When tetragonal Cl4 Cr1 K1 O1 in I4, tetragonal is calculated with r²SCAN+U, the magnetization M is 0.14 μB per atom.
We ran GGA-PBE on monoclinic Li2 O3 Pb1 in C2/m, monoclinic and found that its magnetization M is 0.00 μB per atom.
We ran GGA-PBE on K10O(O2)4 in C2/m and found that its magnetization M is 0.00 μB per atom.
When tetragonal Fe2 Mo1 O4 in P4₁22, tetragonal is calculated with r²SCAN+U, the magnetization M is 0.29 μB per atom. Measurements on Fe2 Mo1 O4 (inverse spinel, Fd-3m) find a saturation moment per atom of 0.0257 μB (0 K).